Calculations on Cr incorporated on the Zr sublattice in HfZrO4 in P2_1 (alloy with an ordered atomic arrangement) with HSE06 (remark: this charge state isn't settled) yield a distance from the Cr atom to its nearest neighbour, O (charge +2) of 1.59 Å, a displacement of the Cr atom from the lattice site (charge +2) of 0.24 Å, a distance from the Cr atom to its nearest neighbour, O (charge +1) of 1.60 Å, a displacement of the Cr atom from the lattice site (charge +1) of 0.33 Å, a distance from the Cr atom to its nearest neighbour, O (charge 0) of 1.79 Å and a displacement of the Cr atom from the lattice site (charge 0) of 0.26 Å.
With r²SCAN, we obtain for an interstitial Cr atom in β-Ga2O3 in C2/m a distance from the Cr atom to its nearest neighbour, O (charge +4) of 1.80 Å, a distance from the Cr atom to its nearest neighbour, O (charge +3) of 1.90 Å, a distance from the Cr atom to its nearest neighbour, O (charge +1) of 1.89 Å and a distance from the Cr atom to its nearest neighbour, O (charge 0) of 1.95 Å.
Calculations on Cr incorporated on the Ti sublattice in tetragonal BaTiO3 in P4mm with HSE06 (remark: the perfect host is probably unstable at 0 K) yield a distance from the Cr atom to its nearest neighbour, O (charge -1) of 1.96 Å and a displacement of the Cr atom from the lattice site (charge -1) of 0.08 Å.